a fit to the RPA's screening (on r2SCAN's bands) gives In3GaO6 (space group R-3) a range-separation parameter of the model dielectric function of 1.41 Å⁻¹.
DFT (r2SCAN) predicts that TiMnSn4 (space group P6222) has a G of 34 GPa and a modulus of elasticity in tension of 88 GPa.
r2SCAN+rVV10 gives SrBeSbH (space group P3m1) a bulk modulus of 54 GPa.
r2SCAN+rVV10 predicts that MgIn2GeN4 (210) (space group Pc) has an ionization energy (IE) calculated with a semilocal XC functional of 5.71 eV and an EA (semi-local DFT) of 4.20 eV.
r2SCAN+rVV10 gives La3Sn (221) (space group Pm-3m) a work function φ of 2.8 eV.
hybrid DFT (HSE06) predicts that Cs2Mo4O13 (space group P-1) has a computed direct band gap of 4.61 eV.
DFT (r2SCAN) predicts that CuGa2AsTe2 (101) (space group I-4m2) (remark: may be polar) has a γ_surf of 0.5 J m⁻².
DFT (r2SCAN) gives CdGa4Sb4S (space group R3m) a G of 31 GPa and a modulus of elasticity in tension of 78 GPa.
DFT (r2SCAN) gives LaAuZnP2 (space group Cm) a mass density of 7.42 g/cm3, a decomposition energy (negative if stable) of 36 meV per atom, a cohesive energy (E_coh) of 3.97 eV/atom and an electronic density of states at the Fermi level N(EF) of 0.02 per eV per atom.
DFT (r2SCAN) gives half-Heusler LiMgBi (space group F-43m) a G of 25 GPa and a modulus of elasticity in tension of 61 GPa.
DFT (r2SCAN) predicts that Tl6TeO6 (space group R-3) has a formation energy from the elements of -0.9 eV/atom.
DFT (r2SCAN) predicts that a neutral vacancy on the Fe sublattice in Fe5Ni3 (space group Cmmm) has a ΔM_tot per vacancy of -2.23 μ_B.
G0W0@r2SCAN, with the vacuum from r2SCAN predicts that Ba2Sn3O8 (100) (space group C2/m) has an E_vac − E_CBM (G0W0, most stable face) of 0.12 eV and an ionisation potential of the most stable crystal face from one-shot GW of 4.55 eV.
r2SCAN+rVV10 predicts that SnGeO4 (space group Cmmm) has a mean atomic volume of 11 Å^3/atom.
DFT (r2SCAN) predicts that MgCoNi (space group Imma) has a mean atomic volume of 13 Å^3/atom.
DFT (r2SCAN) gives MgSiAsP (space group I212121) a mass density of 2.98 g/cm3, a decomposition energy (negative if stable) of 4 meV per atom and a cohesive energy (E_coh) of 3.63 eV/atom.